Computed values

Formula	Case	Theory	Remark	Result
elementary step SiHI* + * → SiH* + I* on Mo₃Si(110) with Si termination	-	RPBE//rev-vdW-DF2	not checked against measurements	Δ_rE for separately adsorbed species -0.19 eV
reaction Ni(tmeda)Cl2(g) + 5/6 Si3H8(g) → NiSi2(s) + tmeda(g) + 1/2 SiCl4(g) + 10/3 H2(g)	tmeda: tetramethylethylenediamine	ωB97M(2) with measured sublimation enthalpies and rev-vdW-DF2's formation energy of the solid	the same calculation in ωB97M-V missed its lab check	ΔH_rxn(298 K) -1.82 eV
Mo(110)/a-Al₂O₃/Mo(110)	O atom (bonded to 3 Al at 1.75 to 1.85 Å; 3.2 Å into the amorphous Al2O3 from the electrode's outer plane) in a stack	PBEsol ΔSCF on r2SCAN geometries	atoms' shifts narrowly missed their lab check; one small model of the interface; the stack has a lower, rebuilt form; the oxide's binding energies are probably too high	O 1s XPS peak position in binding energy (E_F = 0, calibrated to one measured peak) 531.35 eV
In-Ga-Zn oxide (amorphous, 3:1:1 metal atomic ratio)	O atom (bonded to 2 In and 2 Zn; 2.84 Å from the defect) at an O vacancy (charge 0; the missing O was bonded to 1 In and 2 Ga; nearest metals Ga at 1.6 Å, In at 1.7 Å, Ga at 2.4 Å, Zn at 2.6 Å and In at 3.4 Å)	r2SCAN	such values missed their lab check; a learned potential made the glass	oxygen-17 quadrupolar coupling C_Q 2.84 MHz; electric-field-gradient (EFG) asymmetry η 0.82